Computed values

La₃YAs₄ (space group Cmmm, #65) by r2SCAN+rVV10 → worst-axis ρ0λ 513 ×10⁻¹⁶ Ω m²
Y₆CuS₅ (space group C2/m, #12) by DFT-r2SCAN → worst-axis ρ0λ 40.0 ×10⁻¹⁶ Ω m²
Pd₉Ga₂Te (space group P4/mmm, #123) by DFT-r2SCAN → worst-axis ρ0λ 23.2 ×10⁻¹⁶ Ω m²
Tb₉Sb₅O₅ (space group P4/n, #85) by DFT-r2SCAN → worst-axis ρ0λ 146 ×10⁻¹⁶ Ω m²
PtAgBi₆ (space group R3̄, #148) by r2SCAN+rVV10 → worst-axis ρ0λ 18.8 ×10⁻¹⁶ Ω m²
BiSn₄Te₃ (space group I4/mmm, #139) by r2SCAN+rVV10 → worst-axis ρ0λ 34.2 ×10⁻¹⁶ Ω m²
BiGe₄Te₅ (space group Immm, #71) by r2SCAN+rVV10 → worst-axis ρ0λ 25.3 ×10⁻¹⁶ Ω m²
ScTi₂Zn₂ (space group C2/m, #12) by DFT-r2SCAN → worst-axis ρ0λ 59.2 ×10⁻¹⁶ Ω m²
Mn₂C (space group P3̄1m, #162) by DFT-r2SCAN → worst-axis ρ0λ 17.3 ×10⁻¹⁶ Ω m², spin polarisation of the current 55 %
WPd₂Pt₃ (space group Cmmm, #65) by DFT-r2SCAN → worst-axis ρ0λ 17.0 ×10⁻¹⁶ Ω m²
Mg₈ZnAl₂ (space group Immm, #71) by DFT-r2SCAN → worst-axis ρ0λ 14.1 ×10⁻¹⁶ Ω m²
Sr₂In₂Ga (space group C2/m, #12) by DFT-r2SCAN → worst-axis ρ0λ 81.7 ×10⁻¹⁶ Ω m²
Hf₄GaSb (space group P4/mcc, #124) by DFT-r2SCAN → worst-axis ρ0λ 35.2 ×10⁻¹⁶ Ω m²
Y₂Ti₄Ga₃C₃ (space group C2/c, #15) by DFT-r2SCAN → worst-axis ρ0λ 74.3 ×10⁻¹⁶ Ω m²
PtIn₂Bi₂Se₂ (space group C2/m, #12) by r2SCAN+rVV10 → worst-axis ρ0λ 52.7 ×10⁻¹⁶ Ω m²
MgPdPtZn (space group I4̄m2, #119) by DFT-r2SCAN → worst-axis ρ0λ 16.6 ×10⁻¹⁶ Ω m²